Simulation summary

compound & symmetry & system & theory & remark & result \\
\hline
Rh-Al compound RhAl & Pm3̄m, No. 221 & Nb solute, Δμi ≤ 0 and vacancy E_f ≥ 0 as the only bounds on the rich limits, no limits from other compounds & optB86b-vdW on r2SCAN geometries & the same calculation in r2SCAN missed its lab check & Rh-rich equilibrium activation enthalpy of diffusion via V_Al, with its most stable site as the zero of energy 2.72 eV; Q (V_Al mechanism, equilibrium, Al-rich, from the most stable site) 5.29 eV \\
Sc-Al compound ScAl & Pm3̄m, No. 221 & Sb solute, Δμi ≤ 0 and vacancy E_f ≥ 0 as the only bounds on the rich limits, no limits from other compounds & PBEsol on r2SCAN geometries & the same calculation in r2SCAN missed its lab check; this route is in doubt & Sc-rich equilibrium activation enthalpy of diffusion via V_Al, with its most stable site as the zero of energy 2.79 eV; Q (V_Al mechanism, equilibrium, Al-rich, from the most stable site) 3.73 eV \\
Ru2Al3 & I4/mmm & dissolved Ca, rich limits set by the pure elements or spontaneous vacancies, ignoring other compounds & RPBE on r2SCAN geometries & the same calculation in r2SCAN missed its lab check; this route is in doubt & Ru-rich equilibrium activation enthalpy of diffusion via V_Al, with its most stable site as the zero of energy 2.74 eV; Q (V_Al mechanism, equilibrium, Al-rich, from the most stable site) 4.94 eV \\
PtAl2 & Fm-3m & dissolved Sb, rich limits set by the pure elements or spontaneous vacancies, ignoring other compounds & RPBE on r2SCAN geometries & the same calculation in r2SCAN missed its lab check & Pt-rich equilibrium activation enthalpy of diffusion via V_Al, with its most stable site as the zero of energy 1.68 eV; Q (V_Al mechanism, equilibrium, Al-rich, from the most stable site) 4.19 eV \\